{"compound": "Bi2OSF2", "space_group": "No. 26", "method": "r2SCAN+rVV10", "average net Bader charge per Bi atom [e]": 1.86, "average net Bader charge per O atom [e]": -1.23, "average net Bader charge per S atom [e]": -0.90, "average net Bader charge per F atom [e]": -0.80}
{"compound": "CaMnIn4Se8", "space_group": "R3m", "method": "r2SCAN+rVV10", "elastic stiffness C11 [GPa]": 83.0, "elastic stiffness C12 [GPa]": 51.5, "elastic stiffness C13 [GPa]": 43.2, "elastic stiffness C33 [GPa]": 74.9, "elastic stiffness C44 [GPa]": 10.5, "elastic stiffness C14 [GPa]": 8.8}
{"compound": "CoP3O9", "space_group": "No. 56", "method": "r2SCAN+U", "largest sphere-integrated spin magnetisation [Bohr magnetons]": 3.09, "average spin splitting within 1 eV below the valence band maximum [eV]": 0.013, "mean spin-splitting energy over the first 1 eV of the unoccupied bands [eV]": 0.002, "total energy of the lowest non-AM ordering minus that of the lowest AM ordering [meV per magnetic atom]": -0.1}
{"compound": "LiErSn", "space_group": "No. 186", "method": "r²SCAN", "DOS at the Fermi level [per eV per atom]": 0.18}
{"compound": "Zr3As2P", "space_group": "No. 71", "method": "r²SCAN", "imaginary part of the interband dielectric function at 3 eV": 12, "imaginary part of the interband dielectric function at 5 eV": 11}
{"compound": "Rb2MnPo2S6", "space_group": "No. 193", "method": "r2SCAN+rVV10", "Vzz(Rb) [×10²¹ V/m²]": -5.81, "quadrupole asymmetry parameter for rubidium": 0.00, "magnitude of the Rb quadrupole coupling constant [MHz]": 18.8, "highest NQR transition frequency for Rb [MHz]": 9.38, "Vzz(Mn) [×10²¹ V/m²]": 0.186, "quadrupole asymmetry parameter for manganese": 0.00}
{"compound": "Ce2Tc2Ge2C", "space_group": "No. 12", "method": "r²SCAN", "average net Bader charge per Ce atom [e]": 1.52, "average net Bader charge per Tc atom [e]": -0.09, "average net Bader charge per Ge atom [e]": -0.76, "average net Bader charge per C atom [e]": -1.33}
{"compound": "MnAuZn2", "space_group": "Fm-3m", "method": "r²SCAN", "magnetic moment at the Mn site [Bohr magnetons]": 4.02, "magnetic moment at the Au site [Bohr magnetons]": 0.05}
{"compound": "La2ZnPdO6", "space_group": "No. 148", "method": "r²SCAN", "elastic stiffness C11 [GPa]": 260, "elastic stiffness C12 [GPa]": 140, "elastic stiffness C13 [GPa]": 124, "elastic stiffness C33 [GPa]": 210, "elastic stiffness C44 [GPa]": 60.9, "elastic stiffness C14 [GPa]": -3.9}
{"compound": "Y2Te3", "space_group": "No. 15", "method": "r2SCAN+rVV10", "electron effective mass m* [m0]": 0.33}
{"compound": "CoSO4", "space_group": "No. 31", "method": "r2SCAN+U", "cobalt 3d occupation number per atom": 7.2, "centroid of the occupied Co 3d PDOS (E_VBM = 0) [eV]": -2.60, "sulfur 3p occupation number per atom": 1.2, "centroid of the occupied S 3p PDOS (E_VBM = 0) [eV]": -6.93, "oxygen 2p occupation number per atom": 4.9, "centroid of the occupied O 2p PDOS (E_VBM = 0) [eV]": -3.75}
{"compound": "TaNbC", "space_group": "No. 62", "method": "r²SCAN", "ΔHf [eV atom⁻¹]": -0.6}
{"compound": "MgCo2V2O8", "space_group": "No. 6", "method": "r2SCAN+U", "atomic volume [Å³ per atom]": 12}
{"compound": "Mg3Ni5O8", "space_group": "R-3m", "method": "r2SCAN+U", "net magnetization [T]": 0.47}
{"compound": "NdMnO4", "space_group": "No. 141", "method": "r2SCAN+U", "effective mass of holes in the a–b plane [m0]": 7.0, "m*h,∥c [m0]": 1.9}
{"compound": "Ca3Au2Sn", "space_group": "No. 123", "method": "r²SCAN", "product of resistivity and electron mean free path along the least favourable axis [×10⁻¹⁶ Ω m²]": 27.6}